- trigonal InAlBAs3 (#156): LDA+SOC density of electronic states g(E) within roughly 0.2 eV on either side of the Fermi level 0.045 states/eV per atom
- tetragonal BaCaZn (#129): vdW-DF3-opt2 density of electronic states g(E) within roughly 0.2 eV on either side of the Fermi level 0.920 states/eV per atom
- cubic Ta3Te (#223): MS-PBEl density of electronic states g(E) within roughly 0.2 eV on either side of the Fermi level 0.520 states/eV per atom
- tetragonal RhPtAl2 (#139): DFT-PBEsol density of electronic states g(E) within roughly 0.2 eV on either side of the Fermi level 0.254 states/eV per atom, Fermi velocity averaged over the Fermi surface 8.906 10⁵ m/s, isotropic shear modulus μ (Hill approximation) 87.51 GPa, isotropic Young's modulus in the Voigt–Reuss–Hill (VRH) scheme 230.4 GPa, single-crystal elastic constant C11 309.9 GPa, single-crystal elastic constant C12 146.2 GPa
- TiIrCuAl6 (P4mm): DFT (LDA) density of electronic states g(E) within roughly 0.2 eV on either side of the Fermi level 0.410 states/eV per atom
- TaH (Cccm): WC density of electronic states g(E) within roughly 0.2 eV on either side of the Fermi level 0.246 states/eV per atom, Fermi velocity averaged over the Fermi surface 6.391 10⁵ m/s
- Rh7Ga (Fm-3m), on the lattice of Co7Ga: DFT-PBEsol (remark: doubtful) density of electronic states g(E) within roughly 0.2 eV on either side of the Fermi level 0.763 states/eV per atom
- A15 iron: DFT-PBEsol density of electronic states g(E) within roughly 0.2 eV on either side of the Fermi level 1.212 states/eV per atom, maximum site-projected spin moment 2.131 μB [observed: Fe (γ (fcc)): ordered moment = 0.7 μB (for Fe, precipitates in fcc copper, 1.5-4.6 K, neutron diffraction)]
- ScHf3Ta2 (P-62m): DFT-PBEsol density of electronic states g(E) within roughly 0.2 eV on either side of the Fermi level 1.195 states/eV per atom, Drude ħω_p (rms average over x, y and z) 2.881 eV, bare in-plane plasma frequency ω_p,ab 2.845 eV, c-axis Drude plasma frequency 2.952 eV, direction-averaged ρλ 14.23 10⁻¹⁶ Ω m², resistivity–mean free path product in the basal plane 15.36 10⁻¹⁶ Ω m²
- cubic LuNi4Au (#216), on the lattice of HfNi4Au: DFT-PBEsol density of electronic states g(E) within roughly 0.2 eV on either side of the Fermi level 1.013 states/eV per atom
- tetragonal TiVGe (#139): r²SCAN-L density of electronic states g(E) within roughly 0.2 eV on either side of the Fermi level 0.562 states/eV per atom
- rhombohedral TaNbCo3Ag (#160): DFT-r2SCAN density of electronic states g(E) within roughly 0.2 eV on either side of the Fermi level 1.073 states/eV per atom
- tetragonal Y2ScMg (#99): DFT-r2SCAN density of electronic states g(E) within roughly 0.2 eV on either side of the Fermi level 1.369 states/eV per atom, Fermi velocity averaged over the Fermi surface 1.959 10⁵ m/s, Drude ħω_p (rms average over x, y and z) 2.547 eV, bare in-plane plasma frequency ω_p,ab 2.614 eV, c-axis Drude plasma frequency 2.407 eV, direction-averaged ρλ 18.56 10⁻¹⁶ Ω m²
- TiSnSeTe3 (P3m1): MS1 density of electronic states g(E) within roughly 0.2 eV on either side of the Fermi level 0.520 states/eV per atom
- Au3In (Pmmn), +1.5% biaxial strain in the (001) plane: DFT-HSE06 density of electronic states g(E) within roughly 0.2 eV on either side of the Fermi level 0.276 states/eV per atom, mean in-plane stress σ_∥ (positive = tensile) 1.987 GPa
- rhombohedral B3Al2P4As (#160): vdW-DF3-opt1 density of electronic states g(E) within roughly 0.2 eV on either side of the Fermi level 0.095 states/eV per atom